Simulation summary

When Al6Ni2AuPt3Zr4Hf2 [Cm] is calculated with r²SCAN, the mean interatomic distance between platinum and its 9 nearest neighbouring atoms is 2.772 Å and the mean interatomic distance between gold and its 9 nearest neighbouring atoms is 2.811 Å.